Computed values

Calculations on the reaction Cu(hfac)(cod)* → Cu(cyclo[CCH2CH2CHCHCH2CH2CH])(hfac)* + H* on Al-terminated θ-CuAl2(001) (cod: 1,5-cyclooctadiene, hfac: hexafluoroacetylacetonate) with harmonic transition-state theory on optB88-vdW//rev-vdW-DF2 (remark: the same calculation in rev-vdW-DF2 missed its lab check on barriers; the surface itself rearranges; a lower path, on which other bonds change too, may exist; it probably has a faster way to split) yield a log10 k$_b$ (s⁻¹ per site, unit coverages) at 300 °C of -3.0.
With HSE06 ΔSCF on r2SCAN+rVV10 geometries, we obtain for an O atom (in C5H2F6O2; bonded to H and C; accepting an H bond from N, donating an H bond to O) of reacted hexafluoroacetylacetone (enol) (inserted into a surface Si-Si bond) on Si(100)-(2×1) with one NH$_2$ and one H coadsorbed on each dimer in a non-alternating arrangement along the row (coverage 0.85 per nm²) (remark: not checked against measurements; other products may be lower) an O 1s CLS relative to the O bonded to H and C in gas-phase hexafluoroacetylacetone (Hhfac) of -2.53 eV.
Calculations on Ir substituting for Al in Al$_7$GaN$_8$ (No. 8) (an ordered alloy, on the 4b site with 4 N neighbours at a mean 1.89 Å) with r2SCAN with HSE06 band edges yield a highest stable defect charge state of 2 e.
Calculations on the fourth transition state in the aqueous cleavage of the Si-O bond of SiF3-OTi(OH)3 (a cluster model of a silicate of Ti) by water (helped by H3PO4) (3 further explicit waters, etchant at 1 mol/L, associative path; at this point: Si-O breaks and H transfer) with B3LYP-D4/C-PCM yield a distance between the central Si and the leaving O of 2.363 Å and an imaginary frequency magnitude of 97 cm-1.
With RPBE//r2SCAN+rVV10, we obtain for the reaction 1/2 N2(g) → N(surface) on N adsorbed on clean Mo(211), coverage 2.1 nm⁻² (0.97 nm² cell) (remark: r2SCAN+rVV10 missed its lab check; its electronic state is in doubt; r2SCAN+rVV10's magnetism here may be an artefact) a coverage-averaged reaction energy, 0 → this coverage of -1.10 eV and an incremental reaction energy, averaged from 1.0 per nm² up to this coverage of -1.18 eV.
Calculations on the P–Al complex (P$_{\mathrm{Ge}}$–Al$_{\mathrm{Ge}}$) in quartz-type GeO$_2$ (charge +1, spin 1/2, about C1 symmetry, nucleus: O with 1 Ge at 1.83 Å and 1 Al at 1.85 Å, with the most spin) with hybrid DFT (HSE06) (remark: HSE06, which gave the structure, may spread the hole too far) yield a ¹⁷O isotropic hyperfine coupling constant of -48.1 MHz, an anisotropic ¹⁷O hyperfine coupling constant b (A∥ = a + 2b) of -121 MHz, a ¹⁷O quadrupole coupling constant of -12.2 MHz, a quadrupole asymmetry parameter of 0.80, a Voronoi spin population of the atom of 0.806 electrons and a s-orbital spin population in the atom's PAW sphere of 0.012 electrons.
Calculations on the vacancy–C complex (V$_{\mathrm{O}}$–C$_{\mathrm{Si}}$) in alpha-quartz O$_2$Si (No. 154) (net spin 0 μB at charge 0 and 1 μB at charge -1, in a metastable form at charge 0) with DFT (r2SCAN) (remark: it has rearranged away from the named sites; such barriers missed their lab check, and real ones can be far lower) yield a ΔE$_b$ for electron capture, q = 0 (classical, from potential energy curves along the configuration coordinate) of 0.08 eV, an electron capture barrier from Marcus theory (initial charge state 0) of 0.09 eV, a hole capture barrier E$_b$ (classical, CCD, initial charge state q = -1) of 1.86 eV and an E$_b$ (Marcus), hole capture, q = -1 of 1.16 eV.
Calculations on an ordered monolayer of the sulfonic acid C6H6O3S (R-SO3H → RSO3* + ½ H2, R = phenyl) on unfunctionalized TiN(100) (3.2 molecules per nm², 2 per cell) with rev-vdW-DF2 (remark: not checked against measurements) yield a SAM formation energy per molecule vs the unfunctionalized surface and gas-phase precursor (negative if exothermic) of -2.99 eV, a monolayer formation energy per unit area from the uncoated surface and the gas (negative if favourable) of -9.6 eV/nm² and a substrate workfunction (WF) before SAM deposition of 3.18 eV.